Crystal	Space group	System	Functional	Result
Li2Mg2Ag5	I4/mmm	(109) surface	r²SCAN	surface energy 0.8 J/m²
Mo5HgB4	Pmmm	-	r²SCAN	atomic volume 12 Å³ per atom
CuAu-ordered GaSb0.5As0.5	-	-	r²SCAN+rVV10	weighted surface energy γ̄ (Wulff shape) 0.732 J/m²; percentage of total facet area from the dominant form in the equilibrium morphology 59 %; equilibrium morphology flatness 1; crystal elongation from the Wulff construction 1; degree of sphericity of the equilibrium crystal habit 0.93; formation energy at a particle size of 5 nm -0.139 eV/atom
Sr2GaBr	P2_1/m, No. 11	-	r²SCAN+rVV10	calculated density 4.28 g cm⁻³; energy above the lowest-energy combination of other phases 0 meV per atom; energy of cohesion 3.27 eV/atom
Cu2CdSiTeSe3	Cm, No. 8	-	r²SCAN+rVV10, without spin-orbit coupling, over all directions	me* 0.12 m₀
Ca7Sc16RhSe32	C2/m	-	r²SCAN	magnetization M 0.0 μB/atom
Ag2HgGeTe3S	Cm	-	r²SCAN+rVV10	atomic volume 29 Å³ per atom
Cu2CdSiS4	Pc	(010) surface	r²SCAN+rVV10	semi-local DFT electron affinity (EA) 3.60 eV; semi-local DFT ionization potential (IP) 5.24 eV
CsBi5Te8	C2/m, No. 12	-	r²SCAN+rVV10	atomic volume 38 Å³ per atom
HfTiN	P4/nmm, No. 129	-	r²SCAN	calculated energy gap 0.0 eV
CdSiN2	Pna2_1, No. 33	start: r²SCAN	GW (G₀W₀@r²SCAN)	calculated energy gap 3.0 eV
Sr3CaMn2O8	P4mm, No. 99	(001) surface	RPBE	oxygen adsorption energy calculated with the RPBE functional 2.53 eV; chlorine adsorption energy calculated with the RPBE functional 0.24 eV; RPBE adsorption energy difference E_ads(O) − E_ads(Cl) 2.28 eV